DFT results

Compound & Theory & Highest magnetic moment on any atom [μ_B] \\
\hline
rutile iron dioxide & DFT-r2SCAN & 2.93 \\